Calculated properties

Q: What does harmonic transition-state theory on r²SCAN+rVV10//rev-vdW-DF2 give for MoOCl<sub>4</sub>* → MoCl<sub>4</sub>* + O* on Mo(321) already carrying 7.2 × 10¹⁴ CH<sub>3</sub>/cm² (A = 1.11 nm²) (remark: the same calculation in rev-vdW-DF2 missed its lab check on clean surfaces' barriers; the barrier may be too high, as the path starts above the reactants' lowest state; the layer rearranges into a higher form than its reference, and a lower one may exist; the search may have missed a lower arrangement of the layer; any barrier to entering the layer is left out; may be too fast, as any rise to the separated fragments isn't counted)?
A: The base-10 logarithm of the reaction probability per incident gas molecule at 300 °C, if not blocked by the layer is 0.0.

Q: What does harmonic transition-state theory on RPBE//rev-vdW-DF2 give for (CH<sub>3</sub>)<sub>3</sub>CNH<sub>2</sub>(ads) → CH<sub>3</sub>C(CH<sub>2</sub>)(CH<sub>3</sub>)NH<sub>2</sub>(ads) + H(ads) on Ru(0001) with 1.3 nm⁻² of preadsorbed 2,3-dimethylbutadiene (1.59 nm² cell, dmbd: 2,3-dimethylbutadiene) (remark: any barrier to entering the layer is left out; may be too fast, as any rise to the separated fragments isn't counted)?
A: The base-10 logarithm of the reaction probability per incident gas molecule at 300 °C, if not blocked by the layer is -11.1.

Task: estimate the harmonic transition-state theory on r²SCAN+rVV10//rev-vdW-DF2 result for the conversion of surface-bound HCOOH to surface-bound CHOH and one O adatom on Rh(211) with acac preadsorbed at an areal density of 1.7 nm⁻² (1.78 nm² cell, acac: acetylacetonate) (remark: the same calculation in rev-vdW-DF2 missed its lab check on clean surfaces' barriers; any barrier to entering the layer is left out; the slab's lower magnetic state isn't used).
Answer: base-10 logarithm of the reaction probability per incident gas molecule at 300 °C, if not blocked by the layer -3.4

Q: What does harmonic transition-state theory on rev-vdW-DF2 give for CH<sub>3</sub>OH* dissociating to CH<sub>3</sub>O* + H* on Ir(111) at 2.5 Me-amd/nm² (1.61 nm² cell, Me-amd: N,N'-dimethylacetamidinate) (remark: this method missed its lab check on clean surfaces' barriers; any barrier to entering the layer is left out)?
A: The base-10 logarithm of the reaction probability per incident gas molecule at 300 °C, if not blocked by the layer is -2.8.